First-principles data

We ran r²SCAN+rVV10 on Sn2As2Te5 (P-3m1) and found that its bulk modulus is 40 GPa.